Calculated properties

interstitial H at the Σ5 (310)[001] symmetric tilt grain boundary in fluorite NiSi2, one solute atom per 0.92 nm² | DFT (PBEsol) (remark: not checked against measurements; the fracture surfaces are metastable; the cut leaves faces that lie above the crystal's plain ones) | Rice-Wang embrittlement energy per solute atom, signed negative for embrittlers and positive for cohesion enhancers, solute not redistributed after cleavage -0.73 eV
amorphous SiO2 layer on beta-Ga2O3(-201), O atom (bonded to 3 Si at 1.77 to 1.79 Å; 4.8 Å from the defect's centre; 4.2 Å into the amorphous SiO2 from the interface) at an O vacancy (charge +2; 1.3 Å into the amorphous SiO2 from the interface) in a stack | HSE06 hybrid DFT (remark: one small model of the interface; includes a wider rearrangement of the stack; atoms move off their sites) | oxygen partial atomic charge (IAO scheme, ground state) -0.85 e
monoclinic HfO2(001) between Ti3AlC(001) electrodes, O atom (bonded to 2 Hf at 2.02 to 2.05 Å and 1 Y at 2.27 Å; bonded to the added Y; 4.8 Å into the monoclinic HfO2(001) from the electrode's outer plane) at Y on Hf's site (2.9 Å into the monoclinic HfO2(001) from the electrode's outer plane) in a stack | r2SCAN ΔSCF (remark: atoms' shifts narrowly missed their lab check; one small model of the interface; the stack's own moments are left out; the shift's zero is unsure by a few tenths of an eV) | BE(O 1s) − mean BE(O 1s in defect-free monoclinic HfO2(001), 3–5.5 Å from the metal) -0.54 eV
the reaction SiH3N(CH3)2* → SiH2N(CH3)2* + H* on Si-terminated PtSi(011) (axes b < a < c) precovered with 3.8 PF3 per nm², 1.58 nm² cell | RPBE//rev-vdW-DF2 (remark: counts from the reactant's rearranged layer) | coverage-induced shift of the transition-state energy from its clean-surface value, both relative to the gas phase 1.06 eV
amorphous In-Ga-Zn oxide (In:Ga:Zn = 3:2:1), Zn atom (bonded to 4 O; 3.19 Å from the defect) at interstitial H (charge -1; as H on metal; nearest metals In at 1.8 Å, In at 1.9 Å, Ga at 2.9 Å, Ga at 3.0 Å and Ga at 3.1 Å) | LAK on r2SCAN geometries (remark: such values missed their lab check; a learned potential made the glass; usually not the lowest form at this charge; includes a lasting rearrangement of the glass; the sign means little, as η is near 1) | C_Q(⁶⁷Zn) 18.8 MHz
interstitial Mn in a-SiN:H with 20 at.% H, charge +1, Fermi level at the gap centre, ⟨lowest-energy site⟩ averaged over the simulation cells | HSE06 on r2SCAN geometries (remark: not checked against measurements; the glass is a bond-switching model; charge or spin leaves the guest in some cells; the guest binds to a flaw of the glass in some cells) | solution energy relative to an isolated Mn atom -1.26 eV
atomic F on Al–Rh-terminated RhAl(110) in the presence of 9.9 preadsorbed F per nm², lateral cell area: 1.01 nm² | r2SCAN+rVV10//rev-vdW-DF2 (remark: the same calculation in rev-vdW-DF2 missed its lab check on clean surfaces; the surface itself rearranges; the layer rearranges into a lower form than its reference; the layer has a lower arrangement that the search missed; the search may have missed a lower arrangement of the layer; may include a further rebuilding of the surface) | E_ads (negative if bound) -5.00 eV | change in adsorption energy relative to the clean surface (positive = weaker binding) -0.45 eV
sublimation 1/2 Ga2(C3H7S)6(s) → GaC9H21S3(g) (C3H7S has SMILES CC(C)[S-]), hypothetical molecular crystal, packing as in the Al analogue, space group P-1, 1 formula unit per primitive cell, disorder removed by choosing one ordered arrangement | r2SCAN-D4//rev-vdW-DF2 (remark: the same calculation in rev-vdW-DF2 missed its lab check on differences between like compounds) | latent heat of sublimation at 298 K 132.4 kJ/mol
indium phosphide (InP) in F-43m, ordered substitutional alloy with S occupying 1/8 of the P sites, charge-neutral In8P7S cell with F-43m symmetry, under [111] uniaxial tensile stress, remaining stresses zero | HSE06 on r2SCAN geometries (remark: on a coarse k-mesh that may miss the band edges) | E_g at the highest stress reached in r2SCAN (highest filled to lowest empty state, 0 if the impurity supplies carriers) 0.00 eV
the third transition state in the aqueous cleavage of the Ge-Ge bond of GeH2-Ge on an edge of a ten-atom cage cut from germanium and capped with H, as on a (100) face (a cluster model of germanium) by water, 3 further explicit waters, in pure water, direct path with no adduct; at this point: H transfer | ωB97M-V/SMD//B3LYP-D4 | intrinsic atomic orbital (IAO) charge on the Ge center 0.68 e | IAO-derived partial atomic charge on the Ge being displaced -0.20 e
reaction Ru(C2H5)Cp(CO)2* → Ru(C2H5)(CO)2* + (Cp)* on Ru(0001) precovered with 7.5 CO per nm², lateral cell area: 1.59 nm² | harmonic transition-state theory on RPBE//rev-vdW-DF2 (remark: DFT didn't follow the whole path; may be too fast, as any rise to the separated fragments isn't counted) | log10(s_r) at 300 °C, with s_r the reactive sticking coefficient without blocking by the layer -40.8
glassy Ga2O3, O atom (neighbours Ga at 1.80 Å (which has 4 O), Ga at 1.83 Å (4 O), Ga at 1.92 Å (5 O)), quenched sample no. 5, free of defects, convolved with a 1 eV broadening function, energies calibrated on the observed peak of ZnO | r2SCAN with half a core hole (remark: such values missed their lab check; a learned potential made the glass) | O K-edge absorption threshold (taken at a cross-section of 0.25 Mb) 533.10 eV | E_centroid (O K-edge XAS, 528–548 eV) 539.70 eV | X-ray absorption peak energy E_p (O K edge, 1st of 3 peaks) 535.4 eV | O K-edge XAS peak position (peak 2 of 3) 539.9 eV | O K-edge XAS peak energy E_peak (3rd of 3) 543.3 eV
gaseous Ti(NHtBu)(OMe)3, name: (tert-butylamido)trimethoxotitanium | G0W0@ωB97X-D3(BJ)//ωB97X-D3(BJ) (remark: not checked against measurements) | E_B of occupied level 19 (numbered from the HOMO, degenerate levels grouped) 18.1 eV | E_B of occupied level 20 (numbered from the HOMO, degenerate levels grouped) 21.7 eV | E_B of occupied level 21 (numbered from the HOMO, degenerate levels grouped) 22.3 eV | E_B of occupied level 22 (numbered from the HOMO, degenerate levels grouped) 23.7 eV | E_B of occupied level 23 (numbered from the HOMO, degenerate levels grouped) 26.9 eV | E_B of occupied level 24 (numbered from the HOMO, degenerate levels grouped) 29.8 eV
bulk SnF4 in I4/mmm, etch reaction SnF4(s) + C2H6(g) → SnF3(C2H5)(g) + HF(g) | rev-vdW-DF2//r2SCAN+rVV10 (remark: only r2SCAN+rVV10 has a lab check's verdict) | total reaction energy per atom removed 1.66 eV
the gas-phase dissociative electron attachment e⁻ + NbCl4(NHMe) → NbCl4⁻ + NHMe | CCSD(T)//ωB97X-D3(BJ) (remark: not checked against measurements; a large triples correction) | thermochemical reaction threshold ΔE(0 K) 0.20 eV
glassy In2O3, In atom (bonded to 5 O; 3.94 Å from the defect) at interstitial H (charge +1; as a hydroxyl; nearest metals In at 2.6 Å, In at 2.7 Å, In at 2.8 Å, In at 2.9 Å and In at 2.9 Å) | HSE06 on r2SCAN geometries (remark: such values missed their lab check, which had only other elements; a learned potential made the glass) | ¹¹⁵In NMR quadrupolar coupling parameter C_Q 163 MHz